DFT results

Mg3Pd12Ag (P4/mmm, no. 123), neutral Mg vacancy (V(Mg)) (site 1 of 2), 32-atom cell, from the pure elements
functional: HSE06
remark: doubtful: it includes the strain energy of another functional's geometry
E_form: 3.56 eV

La2Au6Al (P-3m1, no. 164), (11-20) facet, 9.4 Å film
functional: HSE12
vacuum work function: 4.08 eV

RhSn4 (I41/acd), (001) surface, 17.4 Å film
functional: r²SCAN
average nearest-neighbor distance: 2.725 Å
slab thickness between the outermost nuclei: 14.69 Å
min. internuclear distance: 2.678 Å

Hf4GaAsN2 (P-6m2, no. 187), (11-20) facet, 6.6 Å film
functional: r²SCAN
DOS near EF (about ±0.2 eV): 0.515 states/eV per atom

GeSiO4 (Cmmm, no. 65), (010) facet, 6.1 Å film
functional: LDA
ionization potential: 8.23 eV

YNiP2 (I-4m2, no. 119)
functional: MACE-MPA-0 (machine-learned potential)
elastic tensor component C44: 76.34 GPa
ν_VRH: 0.251
vL (polycrystal): 6.349 km s⁻¹
polycrystalline transverse sound velocity: 3.661 km s⁻¹
Debye temperature derived from elastic moduli: 471.4 K

Hf2IrCo2, film with its surfaces parallel to the (100) planes, about 10 Å thick (on the ordered crystal's own axes)
functional: HSE06
DOS near EF (about ±0.2 eV): 0.434 states/eV per atom
spin polarisation of the electronic states near the Fermi level: 18.39 %
maximum site-projected spin moment: 2.097 μB

Sc4Ni3PtSe14 (R-3m)
functional: PET-OMat-S (machine-learned potential)
formation energy: -0.81 eV/atom